Calculated properties

bare molybdenum(110), full inhibitor layer of butanethiol (bound by BuSH → C4H9S* + ½ H2), 1.54 nm² cell, 5.9 molecules per nm² by rev-vdW-DF2//r2SCAN+rVV10 (remark: r2SCAN+rVV10 missed its lab check on layers' densities and losses) -> average reaction energy per molecule -2.52 eV, reaction energy for re-adsorption of the most weakly bound molecule -2.20 eV
amorphous HfO2 with 6.7 OH/nm², full inhibitor layer of 2,2,6,6-tetramethyl-3,5-heptanedione (enol) (bound by Hthd + OH* → C11H19O2* + H2O), 1.19 nm² cell, 1.7 molecules per nm² by rev-vdW-DF2//r2SCAN+rVV10 (remark: r2SCAN+rVV10 missed its lab check on layers' densities and losses; one patch of a glass that a learned potential made) -> average reaction energy per molecule -0.65 eV, reaction energy for re-adsorption of the most weakly bound molecule -0.57 eV
bare copper(111), full inhibitor layer of phenylphosphonic acid (bound by PhPO3H2 → PC6H6O3* + ½ H2), 1.48 nm² cell, 4.7 molecules per nm² by rev-vdW-DF2//r2SCAN+rVV10 (remark: r2SCAN+rVV10 missed its lab check on layers' densities and losses) -> average reaction energy per molecule -1.37 eV, reaction energy for re-adsorption of the most weakly bound molecule -1.10 eV
amorphous TiO2 with 4.1 OH per nm², full inhibitor layer of aniline (bound by aniline + OH* → C6H6N* + H2O), 1.46 nm² cell, 2.7 molecules per nm² by rev-vdW-DF2//r2SCAN+rVV10 (remark: r2SCAN+rVV10 missed its lab check on layers' densities and losses; one patch of a glass that a learned potential made; the full layer is unfavourable at 200 °C and 100 Pa) -> average reaction energy per molecule 0.32 eV, reaction energy for re-adsorption of the most weakly bound molecule 0.27 eV
TiC (100), bare, full inhibitor layer of butanethiol (bound by BuSH → C4H9S* + H*), 1.21 nm² cell, 2.5 molecules per nm² by rev-vdW-DF2//r2SCAN+rVV10 (remark: r2SCAN+rVV10 missed its lab check on layers' densities and losses) -> average reaction energy per molecule -1.31 eV, reaction energy for re-adsorption of the most weakly bound molecule -1.13 eV
Cu2O(100) slab with 5.6 bridge-bonded OH per nm² (native Cu oxide model), full inhibitor layer of acetylacetone (enol) (bound by Hacac + OH* → C5H7O2* + H2O), 1.43 nm² cell, 2.8 molecules per nm² by HSE06-D3(BJ)//r2SCAN+rVV10 (remark: r2SCAN+rVV10 missed its lab check on layers' densities and losses) -> average reaction energy per molecule -0.39 eV, reaction energy for re-adsorption of the most weakly bound molecule -0.51 eV
bare W(110), full inhibitor layer of benzoic acid (bound by PhCOOH → C7H5O2* + ½ H2), 1.48 nm² cell, 2.0 molecules per nm² by RPBE//r2SCAN+rVV10 (remark: r2SCAN+rVV10 missed its lab check on layers' densities and losses) -> average reaction energy per molecule -1.75 eV, reaction energy for re-adsorption of the most weakly bound molecule -1.70 eV
amorphous Al2O3 with 7.2 OH/nm², full inhibitor layer of trichloro(propyl)silane (bound by Si(nPr)Cl3 + H* → SiC3H7Cl2* + HCl), 1.11 nm² cell, 2.7 molecules per nm² by ωB97M-V//r2SCAN+rVV10 (remark: r2SCAN+rVV10 missed its lab check on layers' densities and losses; one patch of a glass that a learned potential made; the slab has a lower form) -> average reaction energy per molecule -1.06 eV, reaction energy for re-adsorption of the most weakly bound molecule -0.98 eV
hydroxylated m-ZrO2(-111) surface (4.5 bridging OH/nm²), full inhibitor layer of pyridine (bound by pyridine → pyridine*), 1.33 nm² cell, 3.8 molecules per nm² by r2SCAN+rVV10 (remark: this method missed its lab check on layers' densities and losses; this layer may not form) -> average reaction energy per molecule -1.19 eV, reaction energy for re-adsorption of the most weakly bound molecule -1.08 eV
silicon (100)-(2×1) surface in which every dimer carries one NH2 group and one hydrogen atom (NH2 always on the same side of the row), full inhibitor layer of aniline (bound by aniline → C6H6N* + H*, opening a bond of the surface), 1.18 nm² cell, 2.5 molecules per nm² by optB88-vdW//r2SCAN+rVV10 (remark: r2SCAN+rVV10 missed its lab check on layers' densities and losses; this layer may not form) -> average reaction energy per molecule -0.87 eV, reaction energy for re-adsorption of the most weakly bound molecule -0.89 eV
amorphous SiO2 with 4.1 OH per nm², full inhibitor layer of bis(dimethylamino)dimethylsilane (bound by SiMe2(NMe2)2 + H* → SiC4H12N* + C2H7N), 1.45 nm² cell, 2.1 molecules per nm² by ωB97M-V//r2SCAN+rVV10 (remark: r2SCAN+rVV10 missed its lab check on layers' densities and losses; one patch of a glass that a learned potential made; the slab has a lower form) -> average reaction energy per molecule -1.19 eV, reaction energy for re-adsorption of the most weakly bound molecule -1.27 eV
TiN(111), with a full layer of O in the places of the next N, and H on one O in three, full inhibitor layer of trimethoxy(propyl)silane (bound by Si(nPr)(OMe)3 + H* → SiC5H13O2* + CH4O), 1.62 nm² cell, 1.8 molecules per nm² by RPBE//r2SCAN+rVV10 (remark: r2SCAN+rVV10 missed its lab check on layers' densities and losses) -> average reaction energy per molecule 0.57 eV, reaction energy for re-adsorption of the most weakly bound molecule 0.88 eV